[r²SCAN] SnIn3Au4 (I4/mmm, No. 139): plasma energy = 8.34 eV, RMS Fermi velocity = 12.7 ×10⁵ m/s, ρ_0 × λ = 9.44 ×10⁻¹⁶ Ω m², minimum plasma energy ħω_p = 8.30 eV, ħω_p (max) = 8.42 eV, ρλ product along the best axis = 9.22 ×10⁻¹⁶ Ω m²
[r²SCAN] Cu3IrNi12 (P4/mmm, No. 123): plasma energy = 4.37 eV, RMS Fermi velocity = 3.16 ×10⁵ m/s, ρ_0 × λ = 10.8 ×10⁻¹⁶ Ω m², minimum plasma energy ħω_p = 3.83 eV, ħω_p (max) = 4.61 eV, ρλ product along the best axis = 9.19 ×10⁻¹⁶ Ω m²
[r²SCAN] Fe3Mn (P-6m2, No. 187): plasma energy = 6.31 eV, RMS Fermi velocity = 4.93 ×10⁵ m/s, ρ_0 × λ = 8.12 ×10⁻¹⁶ Ω m², minimum plasma energy ħω_p = 6.27 eV, ħω_p (max) = 6.33 eV, ρλ product along the best axis = 7.54 ×10⁻¹⁶ Ω m²
[r²SCAN] V4C3As (P6_3/mmc, No. 194): plasma energy = 3.06 eV, RMS Fermi velocity = 2.45 ×10⁵ m/s, ρ_0 × λ = 14.0 ×10⁻¹⁶ Ω m², minimum plasma energy ħω_p = 2.94 eV, ħω_p (max) = 3.13 eV, ρλ product along the best axis = 14.0 ×10⁻¹⁶ Ω m²
[r²SCAN] Al4Au4Mg3 (Immm, No. 71): plasma energy = 5.72 eV, RMS Fermi velocity = 8.63 ×10⁵ m/s, ρ_0 × λ = 13.7 ×10⁻¹⁶ Ω m², minimum plasma energy ħω_p = 5.23 eV, ħω_p (max) = 6.03 eV, ρλ product along the best axis = 12.9 ×10⁻¹⁶ Ω m²
[r²SCAN] Al3AuCo2Zr3 (P-62m, No. 189): plasma energy = 2.22 eV, RMS Fermi velocity = 3.92 ×10⁵ m/s, ρ_0 × λ = 41.4 ×10⁻¹⁶ Ω m², minimum plasma energy ħω_p = 0.57 eV, ħω_p (max) = 3.76 eV, ρλ product along the best axis = 14.8 ×10⁻¹⁶ Ω m²
[r2SCAN+rVV10] YbFrS2 (R-3m, No. 166): plasma energy = 0.53 eV, RMS Fermi velocity = 0.98 ×10⁵ m/s, ρ_0 × λ = 226 ×10⁻¹⁶ Ω m², minimum plasma energy ħω_p = 0.16 eV, ħω_p (max) = 0.64 eV, ρλ product along the best axis = 160 ×10⁻¹⁶ Ω m²
[r²SCAN] Zn4AuCa (Cmcm, No. 63): plasma energy = 5.60 eV, RMS Fermi velocity = 7.01 ×10⁵ m/s, ρ_0 × λ = 11.9 ×10⁻¹⁶ Ω m², minimum plasma energy ħω_p = 5.39 eV, ħω_p (max) = 6.00 eV, ρλ product along the best axis = 10.9 ×10⁻¹⁶ Ω m²
[r²SCAN] Ca4AuZn3 (Pmm2): plasma energy = 4.49 eV, RMS Fermi velocity = 5.56 ×10⁵ m/s, ρ_0 × λ = 14.5 ×10⁻¹⁶ Ω m², minimum plasma energy ħω_p = 3.34 eV, ħω_p (max) = 5.48 eV, ρλ product along the best axis = 10.2 ×10⁻¹⁶ Ω m²
[r²SCAN] Zn3PtNi4 (Pmma, No. 51): plasma energy = 3.25 eV, RMS Fermi velocity = 2.61 ×10⁵ m/s, ρ_0 × λ = 13.9 ×10⁻¹⁶ Ω m², minimum plasma energy ħω_p = 3.12 eV, ħω_p (max) = 3.46 eV, ρλ product along the best axis = 12.2 ×10⁻¹⁶ Ω m²
[r²SCAN] Al2MnCe (Cmcm, No. 63): plasma energy = 1.53 eV, RMS Fermi velocity = 2.77 ×10⁵ m/s, ρ_0 × λ = 62.9 ×10⁻¹⁶ Ω m², minimum plasma energy ħω_p = 1.10 eV, ħω_p (max) = 1.79 eV, ρλ product along the best axis = 46.2 ×10⁻¹⁶ Ω m²
[r²SCAN] MgBa (Imma, No. 74): plasma energy = 3.40 eV, RMS Fermi velocity = 4.10 ×10⁵ m/s, ρ_0 × λ = 19.1 ×10⁻¹⁶ Ω m², minimum plasma energy ħω_p = 3.06 eV, ħω_p (max) = 3.90 eV, ρλ product along the best axis = 15.6 ×10⁻¹⁶ Ω m²
[r2SCAN+rVV10] BaSiAs3 (P1, No. 1): plasma energy = 2.98 eV, RMS Fermi velocity = 7.31 ×10⁵ m/s, ρ_0 × λ = 40.4 ×10⁻¹⁶ Ω m², minimum plasma energy ħω_p = 0.36 eV, ħω_p (max) = 5.13 eV, ρλ product along the best axis = 13.7 ×10⁻¹⁶ Ω m²
[r²SCAN] Ga6MgLa2 (P-3m1, No. 164): plasma energy = 3.34 eV, RMS Fermi velocity = 5.54 ×10⁵ m/s, ρ_0 × λ = 28.4 ×10⁻¹⁶ Ω m², minimum plasma energy ħω_p = 3.01 eV, ħω_p (max) = 3.49 eV, ρλ product along the best axis = 25.5 ×10⁻¹⁶ Ω m²
[r²SCAN] Ag4Mg8Ba (I4/mmm, No. 139): plasma energy = 4.76 eV, RMS Fermi velocity = 5.75 ×10⁵ m/s, ρ_0 × λ = 13.8 ×10⁻¹⁶ Ω m², minimum plasma energy ħω_p = 4.67 eV, ħω_p (max) = 4.95 eV, ρλ product along the best axis = 12.7 ×10⁻¹⁶ Ω m²
[r²SCAN] Sn3Pt2MgCa2 (Cm, No. 8): plasma energy = 3.81 eV, RMS Fermi velocity = 5.73 ×10⁵ m/s, ρ_0 × λ = 21.7 ×10⁻¹⁶ Ω m², minimum plasma energy ħω_p = 3.31 eV, ħω_p (max) = 4.57 eV, ρλ product along the best axis = 15.6 ×10⁻¹⁶ Ω m²
[r²SCAN] LaCo2In5 (Immm): plasma energy = 2.31 eV, RMS Fermi velocity = 3.17 ×10⁵ m/s, ρ_0 × λ = 32.2 ×10⁻¹⁶ Ω m², minimum plasma energy ħω_p = 1.86 eV, ħω_p (max) = 2.57 eV, ρλ product along the best axis = 28.1 ×10⁻¹⁶ Ω m²
[r2SCAN+U+rVV10] Mn2Cs2Cl7 (Cmmm, No. 65): plasma energy = 1.52 eV, RMS Fermi velocity = 6.10 ×10⁵ m/s, ρ_0 × λ = 130 ×10⁻¹⁶ Ω m², minimum plasma energy ħω_p = 0.02 eV, ħω_p (max) = 2.54 eV, ρλ product along the best axis = 46.7 ×10⁻¹⁶ Ω m²
[r²SCAN] Au4YLa3 (P4/mmm, No. 123): plasma energy = 4.89 eV, RMS Fermi velocity = 5.77 ×10⁵ m/s, ρ_0 × λ = 12.6 ×10⁻¹⁶ Ω m², minimum plasma energy ħω_p = 4.13 eV, ħω_p (max) = 5.22 eV, ρλ product along the best axis = 11.0 ×10⁻¹⁶ Ω m²
[r2SCAN+rVV10] GdCBr (C2/m): plasma energy = 2.34 eV, RMS Fermi velocity = 4.05 ×10⁵ m/s, ρ_0 × λ = 38.5 ×10⁻¹⁶ Ω m², minimum plasma energy ħω_p = 0.27 eV, ħω_p (max) = 2.87 eV, ρλ product along the best axis = 24.8 ×10⁻¹⁶ Ω m²
[r²SCAN] BaRuInGa2 (P4/mmm): plasma energy = 2.91 eV, RMS Fermi velocity = 3.82 ×10⁵ m/s, ρ_0 × λ = 23.7 ×10⁻¹⁶ Ω m², minimum plasma energy ħω_p = 2.40 eV, ħω_p (max) = 3.14 eV, ρλ product along the best axis = 19.7 ×10⁻¹⁶ Ω m²
[r²SCAN] AlFe2YC (Cmcm, No. 63): plasma energy = 2.48 eV, RMS Fermi velocity = 3.30 ×10⁵ m/s, ρ_0 × λ = 29.2 ×10⁻¹⁶ Ω m², minimum plasma energy ħω_p = 1.43 eV, ħω_p (max) = 3.00 eV, ρλ product along the best axis = 21.0 ×10⁻¹⁶ Ω m²
[r²SCAN] AuPd2Sb (P4/mmm, No. 123): plasma energy = 5.46 eV, RMS Fermi velocity = 7.23 ×10⁵ m/s, ρ_0 × λ = 12.8 ×10⁻¹⁶ Ω m², minimum plasma energy ħω_p = 5.23 eV, ħω_p (max) = 5.57 eV, ρλ product along the best axis = 12.5 ×10⁻¹⁶ Ω m²
[r²SCAN] NiCo3Y2Ge4 (P-4m2, No. 115): plasma energy = 3.83 eV, RMS Fermi velocity = 3.74 ×10⁵ m/s, ρ_0 × λ = 13.2 ×10⁻¹⁶ Ω m², minimum plasma energy ħω_p = 2.62 eV, ħω_p (max) = 4.31 eV, ρλ product along the best axis = 10.9 ×10⁻¹⁶ Ω m²